| compound | space group | method | clamped-ion dielectric permittivity ε(∞) | lowest optical phonon frequency at Γ [cm^-1] | max. Gamma-point phonon frequency (incl. LO/TO splitting) [cm^-1] |
|---|---|---|---|---|---|
| Sr2B2O5 | P2_1/c | r²SCANh | 2.66 | 62 | 1510 |